Computed values

[PBEsol] D022 TaAl3 (I4/mmm): density of states within about 0.4 eV of the Fermi level = 0.188 states/eV per atom, shear modulus (Hill average) = 109.6 GPa, Young's modulus (Hill average) = 260.4 GPa, elastic constant C11 = 260.2 GPa, elastic constant C12 = 102.5 GPa, elastic constant C13 = 59.44 GPa
[RPBE] PbSr (No. 123): density of states within about 0.4 eV of the Fermi level = 0.456 states/eV per atom
[PBEsol] C3NZr4 (No. 221): density of states within about 0.4 eV of the Fermi level = 0.201 states/eV per atom, shear modulus (Hill average) = 183.0 GPa, Young's modulus (Hill average) = 439.8 GPa, highest zone-centre vibration of the computed cell = 545.1 cm⁻¹, energy of mixing from ZrC and ZrN in the Fm-3m structure = -39.84 meV/atom, Poisson's ratio (Hill average) = 0.201
[PBEsol] LuTiRu2 (Fm-3m): density of states within about 0.4 eV of the Fermi level = 0.575 states/eV per atom, shear modulus (Hill average) = 76.49 GPa, Young's modulus (Hill average) = 201.4 GPa, highest zone-centre vibration of the computed cell = 212.2 cm⁻¹, energy of mixing from LuRu and TiRu in the Pm-3m structure = 63.31 meV/atom, Poisson's ratio (Hill average) = 0.316
[PBE] AlB2-type lutetium diboride: density of states within about 0.4 eV of the Fermi level = 0.273 states/eV per atom
[LAK] Hf3Ti (No. 221): density of states within about 0.4 eV of the Fermi level = 1.357 states/eV per atom, energy of mixing from Hf and Ti in the Fm-3m structure = 25.89 meV/atom
[WC] MoTa (No. 129), superlattice with 2/2 periodicity: density of states within about 0.4 eV of the Fermi level = 0.623 states/eV per atom
[RPBE] MoNb3 (No. 225): density of states within about 0.4 eV of the Fermi level = 0.997 states/eV per atom
[LDA] H8Hf3Ti (No. 139): density of states within about 0.4 eV of the Fermi level = 0.262 states/eV per atom, energy of mixing from TiH2 and HfH2 in the I4/mmm structure = 6.191 meV/atom
[LDA] rock-salt ScN (Fm-3m): density of states within about 0.4 eV of the Fermi level = 0.043 states/eV per atom
[LAK] CdPb (No. 123): density of states within about 0.4 eV of the Fermi level = 0.386 states/eV per atom
[rSCAN] Pd3Ru (No. 221): density of states within about 0.4 eV of the Fermi level = 1.432 states/eV per atom
[rSCAN] face-centered cubic silver: density of states within about 0.4 eV of the Fermi level = 0.264 states/eV per atom
[PBEsol] body-centered cubic barium: density of states within about 0.4 eV of the Fermi level = 1.401 states/eV per atom, shear modulus (Hill average) = 6.32 GPa, Young's modulus (Hill average) = 15.44 GPa, elastic constant C11 = 12.74 GPa, elastic constant C12 = 7.50 GPa, elastic constant C44 = 11.23 GPa; vs experimental value: shear modulus 5 GPa, Young's modulus 13 GPa (bcc), C11 12.6 GPa (single crystal), C12 8 GPa (single crystal), C44 9.5 GPa (single crystal)
[PBE] L12 Au3Pt: density of states within about 0.4 eV of the Fermi level = 0.457 states/eV per atom, energy of mixing from Pt and Au in the Fm-3m structure = 37.95 meV/atom
[PBEsol] D022 VAl3 (I4/mmm): density of states within about 0.4 eV of the Fermi level = 0.283 states/eV per atom, shear modulus (Hill average) = 104.8 GPa, Young's modulus (Hill average) = 246.8 GPa, elastic constant C11 = 236.1 GPa, elastic constant C12 = 101.1 GPa, elastic constant C13 = 49.53 GPa
[PBEsol] CuRh (No. 123): density of states within about 0.4 eV of the Fermi level = 1.444 states/eV per atom, shear modulus (Hill average) = 65.11 GPa, Young's modulus (Hill average) = 177.8 GPa, highest zone-centre vibration of the computed cell = 268.2 cm⁻¹, energy of mixing from Rh and Cu in the Fm-3m structure = 164.8 meV/atom, Poisson's ratio (Hill average) = 0.365
[LDA] B2 RhZn: density of states within about 0.4 eV of the Fermi level = 0.896 states/eV per atom
[rev-vdW-DF2] NaCl-type hafnium carbide: density of states within about 0.4 eV of the Fermi level = 0.146 states/eV per atom
[LAK] B2 MoW (Pm-3m): density of states within about 0.4 eV of the Fermi level = 0.438 states/eV per atom, energy of mixing from Mo and W in the Im-3m structure = -6.941 meV/atom
[TPSS] AgIr (P4/mmm): density of states within about 0.4 eV of the Fermi level = 1.189 states/eV per atom, spin polarisation near the Fermi level = -14.83 %, largest spin moment on one atom = 0.668 μB
[PBEsol] HfNi2Si2 (No. 69): density of states within about 0.4 eV of the Fermi level = 0.552 states/eV per atom, shear modulus (Hill average) = 86.18 GPa, Young's modulus (Hill average) = 224.8 GPa, highest zone-centre vibration of the computed cell = 521.6 cm⁻¹, Poisson's ratio (Hill average) = 0.304, longitudinal speed of sound in a polycrystal = 5.888 km/s
[PBE] Ta (Im-3m): density of states within about 0.4 eV of the Fermi level = 1.317 states/eV per atom
[AM05] BiPdSe (No. 198): density of states within about 0.4 eV of the Fermi level = 0.412 states/eV per atom